r2SCAN+SOC run on Mg2LaZn4 [I4/mmm], (100) surface, 3.5 Å film finished: surface formation energy = 1.12 J/m²
PBEsol run on Mn7Nb6 [R-3m] finished: C33 = 368.2 GPa, C44 = 68.47 GPa, polycrystalline Poisson's ratio ν (Hill average) = 0.354, aggregate compressional wave velocity VP = 6.299 km s⁻¹, aggregate shear-wave velocity VS = 2.992 km s⁻¹, Debye temperature from elastic constants = 419.1 K
HSE06 run on AlCuAg2Sc4(11-20) [R-3m], t_film = 9.5 Å finished: density of states N(E) averaged over approximately EF ± 0.2 eV = 0.531 states/eV per atom
PBEsol run on VGeSb, (100) film, about 7 Å thick (on the ordered crystal's own axes), with Ta for the outermost V finished: work function = 4.39 eV
r2SCAN run on Ca6S5 [C2/m], antimony at the sulfur position (site 3 of 3), on 1 of 15 sublattice sites finished: net spin magnetic moment per cell = 1 μ_B, max. atomic spin moment ms = 0.030 μ_B
PBEsol run on AuRhSr2N [P4/mmm], oxygen at the nitrogen position, on 1 of 6 sublattice sites finished: density of states N(E) averaged over approximately EF ± 0.4 eV = 0.385 states/eV per atom
r2SCAN run on NiAs-type NbS [P63/mmc], (11-20) surface, 9.8 Å film finished: surface formation energy = 1.13 J/m²
PBEsol run on Ni2AuIn2 [P4/mbm], (101) surface, 12.0 Å film finished: surface formation energy = 1.30 J/m²
AM05 run on VMgGe(100) [P4/nmm], t_film = 5.7 Å finished: density of states N(E) averaged over approximately EF ± 0.2 eV = 0.843 states/eV per atom, spin polarization near the Fermi level = 11.93 %, max. atomic spin moment ms = 0.899 μ_B
HISS run on LaIrGe2 [Cmcm], (001) surface, 8.7 Å film finished: work function = 4.18 eV
PBEsol run on AgAlTe2 (silver aluminum telluride) [P-4m2] finished: K0 = 50 GPa
PBEsol run on SnIn2AgSr [I4mm] finished: lattice parameter along the a axis = 4.606 Å, lattice parameter c = 12.37 Å, D_calc = 6.883 g/cc, nearest-neighbor distance averaged over all atoms = 2.891 Å, minimum interatomic distance = 2.680 Å